Simulation summary

formula; space group; theory; result
hexagonal Zn2Cr3O8; P6_3mc; r²SCAN+U; local magnetic moment on Cr 1.81 μB
Pt2MnGe; Cmcm; r2SCAN; "local magnetic moment on Pt 0.10 μB; local magnetic moment on Mn 4.14 μB; local magnetic moment on Ge -0.03 μB"
rhombohedral Co3PdSb12; R-3; r2SCAN; "local magnetic moment on Co 0.31 μB; local magnetic moment on Pd 0.05 μB"
hexagonal Ti6MnGe2; P-62m; r2SCAN; local magnetic moment on Mn 1.89 μB
monoclinic Rb2Np2ZrS6; C2/m; r²SCAN+rVV10; "local magnetic moment on Np 3.57 μB; local magnetic moment on Zr 0.11 μB"
RbBaNpO4; I4mm; r2SCAN; local magnetic moment on Np 1.73 μB
rhombohedral Bi2NiMnO6; R3; r²SCAN+U; "local magnetic moment on Ni 1.65 μB; local magnetic moment on Mn 2.75 μB"
monoclinic Sr6IrZn2; P2_1/c; r2SCAN; "local magnetic moment on Ir 0.04 μB; local magnetic moment on Zn 0.07 μB"
triclinic NaAg2NpCl8; P-1; r²SCAN+rVV10; "local magnetic moment on Ag -0.19 μB; local magnetic moment on Np 2.76 μB"
Am2O2(CO3); Cmcm; r2SCAN; local magnetic moment on Am 5.41 μB
trigonal NaMgVCl6; P-31c; r²SCAN+U; local magnetic moment on V 1.76 μB
monoclinic KPu2SnBr8; P2/m; r²SCAN+rVV10; local magnetic moment on Pu 5.19 μB
rhombohedral K4Y3UTe8; R-3m; r²SCAN+rVV10; local magnetic moment on U 2.80 μB
trigonal CsMgMn2Cl8; P-3; r²SCAN+U+rVV10; local magnetic moment on Mn 4.07 μB
Eu2SiTe2S2; P21/m; r²SCAN+rVV10; local magnetic moment on S -0.03 μB
tetragonal FeCo4Ir; P4/mmm; r2SCAN; "local magnetic moment on Fe 3.03 μB; local magnetic moment on Ir 0.89 μB"
monoclinic V2NiPd8; C2/m; r2SCAN; "local magnetic moment on V 1.58 μB; local magnetic moment on Ni -1.01 μB"
monoclinic Ni2Rh6Pt; C2/m; r2SCAN; "local magnetic moment on Ni 0.96 μB; local magnetic moment on Pt 0.24 μB"
orthorhombic Mn2FeGe3; Cmmm; r2SCAN; "local magnetic moment on Mn 2.44 μB; local magnetic moment on Fe 1.88 μB"
monoclinic AgAl2O(BO3)2; C2; r2SCAN; local magnetic moment on Ag 0.48 μB
orthorhombic Ce2USe5; Pnma; r²SCAN+rVV10; "local magnetic moment on Ce 1.01 μB; local magnetic moment on U 1.95 μB"
tetragonal Fe2CoRh; P4/mmm; r2SCAN; "local magnetic moment on Fe 3.28 μB; local magnetic moment on Co 2.01 μB; local magnetic moment on Rh 1.04 μB"
triclinic KCu2SnF8; P-1; r²SCAN+U; local magnetic moment on Cu 0.41 μB
monoclinic LiNiUS3; P2_1/m; r2SCAN; "local magnetic moment on Ni -0.80 μB; local magnetic moment on U 1.90 μB"
rhombohedral Ni3Rh3Pt; R-3; r2SCAN; "local magnetic moment on Ni 0.97 μB; local magnetic moment on Rh 0.75 μB; local magnetic moment on Pt 0.37 μB"
monoclinic Li3ScU2S6; C2/m; r2SCAN; "local magnetic moment on Sc 0.15 μB; local magnetic moment on U 2.46 μB"
triclinic C12H14MnN4O14; P-1; r²SCAN+U+rVV10; local magnetic moment on Mn 4.14 μB
LaRh3B; Pm-3m; r2SCAN; local magnetic moment on Rh 0.20 μB
CoTeSe; P213; r2SCAN; "local magnetic moment on Co 1.14 μB; local magnetic moment on Te -0.05 μB"
tetragonal HfRh2Au; P4/mmm; r2SCAN; "local magnetic moment on Hf -0.04 μB; local magnetic moment on Rh 0.23 μB; local magnetic moment on Au 0.06 μB"
TiMnP; Pnma; r2SCAN; "local magnetic moment on Ti -0.27 μB; local magnetic moment on Mn 2.33 μB"
VCrMnIr; F-43m; r2SCAN; "local magnetic moment on V 1.32 μB; local magnetic moment on Cr -2.34 μB; local magnetic moment on Mn 3.68 μB; local magnetic moment on Ir 0.19 μB"